Calculated properties

[HSE] CeOsSi3 (space group I4mm), (100) surface, 6.2 Å film: work function = 4.31 eV
[MS-B86bl] Sc6PtSe2(10-10) slab (space group P-62m, No. 189), t_film = 12.9 Å: work function = 3.13 eV
[vdW-DF2] Hf2IrSi2, (100)-oriented film, thickness ≈ 8 Å, indices referred to the ordered cell, Ni substituted for the outermost Ir: work function = 4.44 eV
[r²SCAN] NpSe (space group Fm-3m), (110) surface, 10.1 Å film (remark: doubtful: the cell isn't fully relaxed): work function = 2.79 eV
[HSE06+D3(BJ)] RhNbSe2Te2 (space group Pm, No. 6), two-dimensional (2D) nanosheet, 2L (remark: doubtful): work function = 5.12 eV
[HSE] ScRuNiSi2(100) slab (space group I-4m2, No. 119), t_film = 11.5 Å: work function = 4.49 eV
[GGA-PBEsol] Fe3Pt2Pd(101) slab (space group P4/mmm, No. 123), t_film = 10.4 Å: work function = 4.65 eV
[r²SCAN+SOC] Rh3Ga(111) slab (space group Pm-3m, No. 221), t_film = 6.6 Å: work function = 4.88 eV
[GGA-PBEsol] CaLa4N4 (space group I4/m), (001) surface, 5.3 Å film: work function = 2.34 eV
[GGA-PBEsol] Y2Hf2N3(001) slab (space group C2/m, No. 12), t_film = 16.4 Å: work function = 3.71 eV
[GGA-PBEsol] LaPt2Zn4(001) slab (space group P4_2/mnm, No. 136), t_film = 10.5 Å: work function = 4.11 eV
[GGA-PBEsol] Pt5Ag6, (100) film, about 9 Å thick ({211} on the underlying cubic axes), with Au for the outermost Pt: work function = 4.93 eV
[r²SCAN] YbNi4P2 (space group P42/mnm), (001) surface, 8.8 Å film: work function = 4.09 eV
[HSE] Co4Pd (space group R-3m), (11-20) surface, 5.1 Å film: work function = 4.34 eV
[GGA-PBEsol] Y3PtZn2 (space group P-3m1), (10-10) surface, 8.5 Å film: work function = 3.49 eV
[optB86b-vdW] ScPt2In, (110)-oriented film, ca. 7 Å thick, outermost indium exchanged for cadmium (remark: doubtful): work function = 4.64 eV